First-principles data

[MS2] W₂ReO₉ [Cmmm]: theoretical energy gap = 0.0 eV
[optB86b-vdW] SnPbTe₂ [R3̄m]: theoretical energy gap = 0.3 eV
[HSE06] BN [P-6m2], started as WC type: theoretical energy gap = 0.0 eV [expt.: BN (hexagonal, P63/mmc): band gap = 6.4 eV (approximate)]
[PBEsol] CdZnSeTe [P3m1], +1% biaxial strain in (0001), no Poisson relaxation: theoretical energy gap = 0.0 eV